compound, system, theory, remark, segregation energy from the ninth atomic layer to the top atomic layer (a threefold site next to one anion) (negative if favourable) [eV], "ΔE_seg, 9th → 3rd atomic layer (< 0 if favourable) [eV]", "ΔE_seg, 9th → 5th atomic layer (< 0 if favourable) [eV]", "ΔE_seg, 9th → 7th atomic layer (< 0 if favourable) [eV]"
H-terminated GaP(001)-(2×2), "neutral Bi atom on P's site, one H per dimer, 1.18 nm² cell", HSE06-D3(BJ)//r2SCAN+rVV10, r2SCAN+rVV10 missed its lab check, -1.45, -0.71, -0.06, -0.15